DFT-PBEsol run on triclinic Ba1 Cr1 F8 Sr2 (P-1, No. 2), neutral interstitial Cu atom, simulation box of 36 atoms finished: net spin moment of the cell = 11 μB, largest spin moment on one atom = 3.152 μB